{"compound": "ferroelectric LiTaO3", "space_group": "R3c", "method": "HSE06", "calculated E_gap [eV]": 5.43, "measured": "band gap = 4.8 eV"}